First-principles data

Ga5Bi2AsSb2 (space group I-4m2) by DFT-PBEsol => formation energy from the elements -0.06 eV per atom
orthorhombic Pt4ZrHfSc2La2 (space group C222, orthorhombic) by DFT (r2SCAN) => B_0 112 GPa